Calculated properties

slab model of the orthorhombic Pca21 HfO2 (001) surface (free-standing, 6 cation layers), polar c direction, ε∥ = -1.5% (biaxial), both faces bare, their signs taken from the polarization as cut | r²SCAN+rVV10 (remark: not checked against measurements; the film left that phase as it relaxed, and what it became depends on the search) | out-of-plane distance between metal-ion layers 1 and 2, numbered from the positively poled face 2.676 Å | out-of-plane distance between metal-ion layers 2 and 3, numbered from the positively poled face 2.669 Å | out-of-plane distance between metal-ion layers 3 and 4, numbered from the positively poled face 2.663 Å | out-of-plane distance between metal-ion layers 4 and 5, numbered from the positively poled face 2.669 Å | out-of-plane distance between metal-ion layers 5 and 6, numbered from the positively poled face 2.676 Å
t-ZrO2 (100) slab in vacuum (P42/nmc, 10 cation layers), indexing cell: 3.6 × 3.6 × 5.2 Å, adsorbates: none | r²SCAN+rVV10 (remark: not checked against measurements; it may have no barrier to the lower form; only metastable) | interlayer separation Δz between cation planes 1 and 2 (plane 1 at the surface, two-face average) 1.506 Å | interlayer separation Δz between cation planes 2 and 3 (plane 1 at the surface, two-face average) 1.966 Å | interlayer separation Δz between cation planes 3 and 4 (plane 1 at the surface, two-face average) 1.748 Å | interlayer separation Δz between cation planes 4 and 5 (plane 1 at the surface, two-face average) 1.825 Å | interlayer separation Δz between cation planes 5 and 6 (plane 1 at the surface, two-face average) 1.785 Å
a free-standing (011) film of 8 cation layers cut from polar orthorhombic (Pca21) Hf0.5Zr0.5O2, polar axis c, Hf and Zr in alternate planes, in-plane lattice relaxed, with areas as cut, bare, faces named by its polarization as cut | r²SCAN+rVV10 (remark: not checked against measurements; the film left that phase as it relaxed, and what it became depends on the search) | out-of-plane distance between metal-ion layers 1 and 2, numbered from the positively poled face 1.093 Å | out-of-plane distance between metal-ion layers 2 and 3, numbered from the positively poled face 2.604 Å | out-of-plane distance between metal-ion layers 3 and 4, numbered from the positively poled face 1.218 Å | out-of-plane distance between metal-ion layers 4 and 5, numbered from the positively poled face 2.533 Å | out-of-plane distance between metal-ion layers 5 and 6, numbered from the positively poled face 1.217 Å | out-of-plane distance between metal-ion layers 6 and 7, numbered from the positively poled face 2.604 Å